First-principles data

Sc2AsO (space group R-3m, rhombohedral) by DFT-PBEsol => ρ0λ averaged over transport directions 14.34 10⁻¹⁶ Ω m², ab-plane ρ × λ 13.61 10⁻¹⁶ Ω m², ρ × λ parallel to the c axis 16.05 10⁻¹⁶ Ω m², Poisson's ratio (Hill) 0.269, polycrystalline P-wave velocity 6.515 km/s, vt (polycrystal) 3.663 km/s
intermetallic TiVW (space group P3m1, trigonal) by DFT-PBEsol => ρ0λ averaged over transport directions 7.288 10⁻¹⁶ Ω m², ab-plane ρ × λ 7.932 10⁻¹⁶ Ω m², ρ × λ parallel to the c axis 6.271 10⁻¹⁶ Ω m², Poisson's ratio (Hill) 0.354, polycrystalline P-wave velocity 5.235 km/s, vt (polycrystal) 2.487 km/s
intermetallic Ti2VPt (space group P4/mmm, tetragonal) by DFT-PBEsol => ρ0λ averaged over transport directions 8.448 10⁻¹⁶ Ω m², ab-plane ρ × λ 7.287 10⁻¹⁶ Ω m², ρ × λ parallel to the c axis 12.39 10⁻¹⁶ Ω m², Poisson's ratio (Hill) 0.334, polycrystalline P-wave velocity 5.331 km/s, vt (polycrystal) 2.659 km/s
intermetallic CaCu2Al (space group R-3m, rhombohedral) by DFT-PBEsol => ρ0λ averaged over transport directions 10.18 10⁻¹⁶ Ω m², ab-plane ρ × λ 8.127 10⁻¹⁶ Ω m², ρ × λ parallel to the c axis 20.55 10⁻¹⁶ Ω m², Poisson's ratio (Hill) 0.262, polycrystalline P-wave velocity 5.002 km/s, vt (polycrystal) 2.843 km/s
Pd2PtAl (space group P4/mmm) by DFT-PBEsol => ρ0λ averaged over transport directions 8.419 10⁻¹⁶ Ω m², ab-plane ρ × λ 7.752 10⁻¹⁶ Ω m², ρ × λ parallel to the c axis 10.17 10⁻¹⁶ Ω m², Poisson's ratio (Hill) 0.356, polycrystalline P-wave velocity 4.844 km/s, vt (polycrystal) 2.291 km/s
intermetallic Hf2ZrAl (space group P4/mmm, tetragonal) by DFT-PBEsol => ρ0λ averaged over transport directions 14.30 10⁻¹⁶ Ω m², ab-plane ρ × λ 14.76 10⁻¹⁶ Ω m², ρ × λ parallel to the c axis 13.48 10⁻¹⁶ Ω m², Poisson's ratio (Hill) 0.258, polycrystalline P-wave velocity 4.490 km/s, vt (polycrystal) 2.566 km/s
tungsten vanadium silicide WVSi2 (space group P-6m2, hexagonal) by DFT-PBEsol => ρ0λ averaged over transport directions 10.55 10⁻¹⁶ Ω m², ab-plane ρ × λ 10.01 10⁻¹⁶ Ω m², ρ × λ parallel to the c axis 11.84 10⁻¹⁶ Ω m², Poisson's ratio (Hill) 0.361
intermetallic MoCu2 (space group Fd-3m, cubic), keeping the MoNi2 lattice by DFT-PBEsol (remark: doubtful: two programs disagree under PBEsol) => ρ0λ averaged over transport directions 8.865 10⁻¹⁶ Ω m²
intermetallic YScZnAg (space group P4mm, tetragonal) by DFT-PBEsol => ρ0λ averaged over transport directions 15.61 10⁻¹⁶ Ω m², ab-plane ρ × λ 12.71 10⁻¹⁶ Ω m², ρ × λ parallel to the c axis 28.77 10⁻¹⁶ Ω m², Poisson's ratio (Hill) 0.316, polycrystalline P-wave velocity 4.411 km/s, vt (polycrystal) 2.288 km/s
intermetallic Hf2ZrCu (space group P4/mmm, tetragonal) by DFT-PBEsol => ρ0λ averaged over transport directions 15.43 10⁻¹⁶ Ω m², ab-plane ρ × λ 12.90 10⁻¹⁶ Ω m², ρ × λ parallel to the c axis 25.34 10⁻¹⁶ Ω m², Poisson's ratio (Hill) 0.312, polycrystalline P-wave velocity 4.111 km/s, vt (polycrystal) 2.147 km/s
ZnSc2O (space group R3m) by DFT-PBEsol => ρ0λ averaged over transport directions 14.17 10⁻¹⁶ Ω m², ab-plane ρ × λ 11.90 10⁻¹⁶ Ω m², ρ × λ parallel to the c axis 22.94 10⁻¹⁶ Ω m², Poisson's ratio (Hill) 0.380, polycrystalline P-wave velocity 5.424 km/s, vt (polycrystal) 2.389 km/s
WPt2Cu (space group P4/mmm) by DFT-PBEsol => ρ0λ averaged over transport directions 9.954 10⁻¹⁶ Ω m², ab-plane ρ × λ 9.390 10⁻¹⁶ Ω m², ρ × λ parallel to the c axis 11.31 10⁻¹⁶ Ω m², Poisson's ratio (Hill) 0.298, polycrystalline P-wave velocity 4.733 km/s, vt (polycrystal) 2.538 km/s
intermetallic ScZrRu2 (space group P4/mmm, tetragonal) by DFT-PBEsol => ρ0λ averaged over transport directions 11.48 10⁻¹⁶ Ω m², ab-plane ρ × λ 10.80 10⁻¹⁶ Ω m², ρ × λ parallel to the c axis 13.13 10⁻¹⁶ Ω m², Poisson's ratio (Hill) 0.301, polycrystalline P-wave velocity 5.796 km/s, vt (polycrystal) 3.095 km/s
intermetallic Ni2CuGa (space group I-4m2, tetragonal), keeping the Ni2CuAl lattice by DFT-PBEsol => ρ0λ averaged over transport directions 8.463 10⁻¹⁶ Ω m², ab-plane ρ × λ 10.69 10⁻¹⁶ Ω m², ρ × λ parallel to the c axis 5.972 10⁻¹⁶ Ω m²
La2SbTe (space group R3m) by DFT-PBEsol => ρ0λ averaged over transport directions 23.65 10⁻¹⁶ Ω m², ab-plane ρ × λ 20.14 10⁻¹⁶ Ω m², ρ × λ parallel to the c axis 36.31 10⁻¹⁶ Ω m², Poisson's ratio (Hill) 0.295, polycrystalline P-wave velocity 3.771 km/s, vt (polycrystal) 2.033 km/s
zirconium zinc silicide ZrZn2Si (space group P4/mmm, tetragonal) by DFT-PBEsol => ρ0λ averaged over transport directions 13.43 10⁻¹⁶ Ω m², ab-plane ρ × λ 12.34 10⁻¹⁶ Ω m², ρ × λ parallel to the c axis 16.31 10⁻¹⁶ Ω m², Poisson's ratio (Hill) 0.249, polycrystalline P-wave velocity 5.727 km/s, vt (polycrystal) 3.311 km/s